DFT results

At the one-shot HSE06 on r2SCAN+rVV10 orbitals and geometries level, an unsupported (111) nanosheet comprising 8 cationic layers of orthorhombic Pca21-ZrO₂ (polar axis along c, 4 H₂O adsorbed on each surface and 1 H⁺ transferred from the positive to the negative surface per 46 Å² cell) (remark: not checked against measurements; some molecules are loosely bound and turn easily; sensitive to the arrangement of H; the k-mesh can miss a band edge) shows an ionization energy at the positive polar face of 7.06 eV, an IP (P⁻ surface) of 6.10 eV, an E_ea (positively polarised face) of 1.47 eV, an electron affinity (EA) on the face with negative polarisation charge of 0.51 eV and a theoretical energy gap (counting any surface states) of 5.58 eV.